| formula | space group | case | method | distance from the Sr atom to its nearest neighbour, As (charge 0) [Å] | displacement of the Sr atom from the lattice site (charge 0) [Å] |
|---|---|---|---|---|---|
| Al8SbAs7 | F-43m | substitutional Sr impurity at the Al site (SrAl), ordered alloy, 16e site, 4 As neighbours at a mean 2.48 Å | DFT (r2SCAN) | 2.88 | 0.49 |